We ran DFT (r2SCAN) on Ca₈Al (I4/mmm) and found that its C_abs/V of a small sphere in water (400–700 nm) is 57 μm²/μm³ and its C_abs/V of a small sphere in water (700–1350 nm) is 5.8 μm²/μm³. We ran r2SCAN shifted to the HSE06 gap on perovskite BiInO₃ (Pna2₁) and found that its direct absorption edge (α = 1 μm⁻¹) is 4.30 eV, its calculated energy difference ΔE (absorption onset minus band gap) is 0.13 eV, its direct absorption edge (α = 10 μm⁻¹) is 4.36 eV, its direct absorption coefficient at 589 nm is 0.00 per μm and its ideal solar conversion efficiency of a 0.5 micron thick PV cell without phonon-assisted absorption is 0.0 %. When ZnCl₂ (P2₁/c) is calculated with r2SCAN+rVV10 shifted to the HSE06 gap, the static refractive index n(0) is 1.76, the ε_inf is 3.09, the n at 589 nm is 1.78, the static electronic birefringence is 0.007, the double refraction for 589 nm light is 0.008 and the reciprocal dispersive power is 43. As measured, ZnCl2 (α, I-42d) has a refractive index of 1.713 (at 589 nm, higher of two principal indices). When LaCu₆P₂ (P4/mmm) is calculated with DFT (r2SCAN), the mean net atomic charge of La from Bader analysis is 1.61 e, the mean net atomic charge of Cu from Bader analysis is 0.06 e and the mean net atomic charge of P from Bader analysis is -0.98 e. We ran r2SCAN+rVV10 on C₁₀H₁₄ClNO₃ (P2₁) and found that its shear modulus G is 4.5 GPa, its Young's modulus E is 12.1 GPa, its Poisson's ratio (μ) is 0.34, its crystal density is 1.43 g/cm³, its bulk modulus B is 13.0 GPa and its universal anisotropic index is 0.82. We ran DFT (r2SCAN) on YZr2 (Cmcm) and found that its CIE L* is 81, its CIELAB a* is 1, its b* is 1 and its C*_ab is 2. When Ba₃Gd₂IrO₉ (P3̄m1) is calculated with DFT (r2SCAN), the energy above the convex hull is 2 meV per atom, the atomization energy per atom is 5.87 eV atom⁻¹, the crystal density is 7.45 g/cm³ and the spin-orbit-corrected formation energy per atom is -2.749 eV atom⁻¹. When ScZrAl₄ (F4̄3m) is calculated with DFT (r2SCAN), the formation energy from the elements is -0.6 eV atom⁻¹. We ran DFT (r2SCAN) on CaCuHg₂F₈ (P1̄) and found that its density of states effective mass for electrons is 0.54 m_e, its effective density of states at the conduction band edge at room temperature is 1e+19 cm^-3, its spacing of the two lowest conduction bands in the spin channel of the CBM is 0.35 eV, its energy separation to the opposite-spin conduction band minimum is 0.13 eV, its hole effective mass m_p* is 13 m_e and its valence-band density-of-states effective mass is 11 m_e. When BaLaNi2Ge4 (Amm2) is calculated with DFT (r2SCAN), the Ni 3d PDOS per atom integrated over occupied states is 8.9, the occupied Ni 3d band center relative to the Fermi level is -1.92 eV, the Ge 4s PDOS per atom integrated over occupied states is 1.5, the occupied Ge 4s band center relative to the Fermi level is -8.44 eV, the Ge 4p PDOS per atom integrated over occupied states is 3.0 and the occupied Ge 4p band center relative to the Fermi level is -2.71 eV. When MnFe2CuN (P4/mmm) is calculated with DFT (r2SCAN) (remark: metallic, and in good metals electrons carry most of the heat), the bulk/shear modulus ratio is 3.04, the longitudinal sound velocity is 5.91 km/s, the S-wave velocity V_S is 2.82 km/s, the mean sound velocity v_m is 3.18 km/s, the Debye characteristic temperature is 422 K and the amorphous limit of the lattice thermal conductivity is 1.3 W m⁻¹ K⁻¹. When CaCu₃S₃ (R3̄) is calculated with DFT (r2SCAN), the bulk elastic modulus is 71 GPa. We ran DFT (r2SCAN) on BaY4Au5 (P4/mmm) and found that its Ba 5d partial density of states at the Fermi level per eV per Ba atom is 0.80, its Y 4d partial density of states at the Fermi level per eV per Y atom is 0.71 and its Au 5d partial density of states at the Fermi level per eV per Au atom is 0.075. When ScZrRuAg (P4mm) is calculated with DFT (r2SCAN), the interband contribution to ε_2 at 0.5 eV is 31, the interband contribution to ε_2 at 0.75 eV is 20, the interband contribution to ε_2 at 1 eV is 23, the interband contribution to ε_2 at 1.25 eV is 24, the interband contribution to ε_2 at 1.5 eV is 23 and the interband contribution to ε_2 at 2 eV is 16. When CsNa₂BSeS₂ (Pmmn) is calculated with hybrid DFT (HSE06), the calculated direct gap E_g^dir is 3.34 eV and the calculated energy gap including spin-orbit interaction is 3.21 eV. We ran r2SCAN+U on Sr₂FeSnO₆ (P4/mmm) and found that its Fe 3d PDOS per atom integrated over occupied states is 5.6, its occupied Fe 3d band center relative to the Fermi level is -5.91 eV, its Sn 5s PDOS per atom integrated over occupied states is 0.5, its occupied Sn 5s band center relative to the Fermi level is -7.38 eV, its Sn 5p PDOS per atom integrated over occupied states is 0.9 and its occupied Sn 5p band center relative to the Fermi level is -4.58 eV.